Simulation summary

PBEsol run on (001) orthorhombic calcium titanate surface, film thickness 10.7 Å finished: ionization energy = 6.19 eV